crystal & symmetry & functional & average volume per atom [Å3/atom] \\
\hline
hexagonal Ti2TaAuC2 & P63/mmc, hexagonal & r²SCAN & 12.9 \\